Computed values

r2SCAN run on Nb2Al0.5In0.5C in P63/mmc, random alloy finished: mixing enthalpy ΔH_mix = 11.2 meV/atom, regular-solution interaction parameter = 0.179 eV per shared site, mass density = 7.34 g/cc, (V − V_Vegard)/V_Vegard = 0.2 %
r2SCAN+U run on CaV0.5Ti0.5O3 in Pnma, random alloy finished: mixing enthalpy ΔH_mix = 2.8 meV/atom, regular-solution interaction parameter = 0.056 eV per shared site, net spin magnetic moment per atom = 0.00 μB per atom, mass density = 4.16 g/cc, (V − V_Vegard)/V_Vegard = 0.2 %
r2SCAN run on Sr4Hf2.714Ti0.286O10 in I4/mmm, random alloy finished: mixing enthalpy ΔH_mix = -8.9 meV/atom, regular-solution interaction parameter = -0.588 eV per shared site, mass density = 6.94 g/cc, (V − V_Vegard)/V_Vegard = -0.7 %
r2SCAN+rVV10 run on In0.233La0.767Te in Fm-3m, random alloy finished: mixing enthalpy ΔH_mix = -40.5 meV/atom, regular-solution interaction parameter = -0.453 eV per shared site, mass density = 6.29 g/cc, (V − V_Vegard)/V_Vegard = 5.1 %
r2SCAN run on PdSi0.5Sn0.5 in Pnma, random alloy finished: mixing enthalpy ΔH_mix = 49.4 meV/atom, regular-solution interaction parameter = 0.395 eV per shared site, mass density = 8.67 g/cc, (V − V_Vegard)/V_Vegard = 1.2 %
r2SCAN+rVV10 run on Sb0.25Bi0.75Te in P-3m1, random alloy finished: mixing enthalpy ΔH_mix = 0.5 meV/atom, regular-solution interaction parameter = 0.005 eV per shared site, mass density = 7.60 g/cc, (V − V_Vegard)/V_Vegard = 0.3 %
r2SCAN+rVV10 run on Mo0.641W0.359S2 in R3m, random alloy finished: mixing enthalpy ΔH_mix = -1.5 meV/atom, regular-solution interaction parameter = -0.020 eV per shared site, mass density = 5.87 g/cc, (V − V_Vegard)/V_Vegard = 0.0 %
r2SCAN+U run on NiMn0.25Cu0.75F6 in R-3, random alloy finished: mixing enthalpy ΔH_mix = 10.3 meV/atom, regular-solution interaction parameter = 0.440 eV per shared site, net spin magnetic moment per atom = 0.25 μB per atom, mass density = 4.30 g/cc, (V − V_Vegard)/V_Vegard = 0.1 %
r2SCAN+U run on LuV0.5Cr0.5O3 in Pnma, random alloy finished: mixing enthalpy ΔH_mix = 3.1 meV/atom, regular-solution interaction parameter = 0.062 eV per shared site, net spin magnetic moment per atom = 0.00 μB per atom, mass density = 8.47 g/cc, (V − V_Vegard)/V_Vegard = -0.3 %
r2SCAN run on Ta1.25Ru0.75O5 in C2/c, random alloy finished: mixing enthalpy ΔH_mix = 38.4 meV/atom, regular-solution interaction parameter = 0.574 eV per shared site, mass density = 7.86 g/cc, (V − V_Vegard)/V_Vegard = 0.8 %
r2SCAN+rVV10 run on CuAlTe0.5Se1.5 in I-42d, random alloy finished: mixing enthalpy ΔH_mix = 16.1 meV/atom, regular-solution interaction parameter = 0.172 eV per shared site, mass density = 4.99 g/cc, (V − V_Vegard)/V_Vegard = 0.0 %
r2SCAN+rVV10 run on GeS0.5Se0.5 in Pnma, random alloy finished: mixing enthalpy ΔH_mix = 4.6 meV/atom, regular-solution interaction parameter = 0.037 eV per shared site, mass density = 4.74 g/cc, (V − V_Vegard)/V_Vegard = 0.5 %
r2SCAN+rVV10 run on In0.636Sb0.364P in F-43m, random alloy (remark: The cell didn't keep the structure that is given, since its atoms moved up to 1.6 Å from their sites, so its values are those of a distorted form) finished: mixing enthalpy ΔH_mix = -5.2 meV/atom, regular-solution interaction parameter = -0.045 eV per shared site, mass density = 4.79 g/cc, (V − V_Vegard)/V_Vegard = -5.4 %
r2SCAN run on Al0.5Ir0.5F3 in R-3c, random alloy finished: mixing enthalpy ΔH_mix = 31.0 meV/atom, regular-solution interaction parameter = 0.495 eV per shared site, mass density = 6.11 g/cc, (V − V_Vegard)/V_Vegard = -0.9 %
r2SCAN run on Ti0.25Hf0.75Si in Pnma, random alloy finished: mixing enthalpy ΔH_mix = 15.6 meV/atom, regular-solution interaction parameter = 0.167 eV per shared site, mass density = 8.79 g/cc, (V − V_Vegard)/V_Vegard = 0.5 %
r2SCAN+rVV10 run on In0.896Ga0.104Se in P63/mmc, random alloy finished: mixing enthalpy ΔH_mix = 4.5 meV/atom, regular-solution interaction parameter = 0.096 eV per shared site, mass density = 5.41 g/cc, (V − V_Vegard)/V_Vegard = 0.1 %
r2SCAN run on Be0.75Zn0.25SiN2 in Pna21, random alloy finished: mixing enthalpy ΔH_mix = 31.8 meV/atom, regular-solution interaction parameter = 0.679 eV per shared site, mass density = 3.72 g/cc, (V − V_Vegard)/V_Vegard = 0.5 %
r2SCAN+U run on CaMo0.25Mn0.75O3 in Pnma, random alloy finished: mixing enthalpy ΔH_mix = -26.1 meV/atom, regular-solution interaction parameter = -0.696 eV per shared site, mass density = 4.57 g/cc, (V − V_Vegard)/V_Vegard = 4.0 %
r2SCAN run on ScGe0.5Ga0.5 in Cmcm, random alloy finished: mixing enthalpy ΔH_mix = -22.1 meV/atom, regular-solution interaction parameter = -0.177 eV per shared site, net spin magnetic moment per atom = 0.00 μB per atom, mass density = 4.96 g/cc, (V − V_Vegard)/V_Vegard = -0.1 %
r2SCAN+U run on BaMo0.5Nb0.5O3 in Pm-3m, random alloy finished: mixing enthalpy ΔH_mix = -87.4 meV/atom, regular-solution interaction parameter = -1.748 eV per shared site, mass density = 6.67 g/cc, (V − V_Vegard)/V_Vegard = 1.9 %
r2SCAN run on Y0.5Bi1.5Ir2O7 in Fd-3m, random alloy finished: mixing enthalpy ΔH_mix = -7.0 meV/atom, regular-solution interaction parameter = -0.204 eV per shared site, net spin magnetic moment per atom = 0.00 μB per atom, mass density = 10.44 g/cc, (V − V_Vegard)/V_Vegard = -0.2 %
r2SCAN run on Nb0.75Ta2.25B4 in Immm, random alloy finished: mixing enthalpy ΔH_mix = -1.8 meV/atom, regular-solution interaction parameter = -0.022 eV per shared site, mass density = 11.93 g/cc, (V − V_Vegard)/V_Vegard = 0.0 %
r2SCAN run on Nb0.722V0.278Si2 in P6222, random alloy finished: mixing enthalpy ΔH_mix = 20.4 meV/atom, regular-solution interaction parameter = 0.305 eV per shared site, net spin magnetic moment per atom = 0.00 μB per atom, mass density = 5.42 g/cc, (V − V_Vegard)/V_Vegard = 0.5 %
r2SCAN run on Nb0.222Cr0.778Si2 in P6222, random alloy finished: mixing enthalpy ΔH_mix = 59.9 meV/atom, regular-solution interaction parameter = 1.041 eV per shared site, net spin magnetic moment per atom = 0.06 μB per atom, mass density = 5.27 g/cc, (V − V_Vegard)/V_Vegard = 1.0 %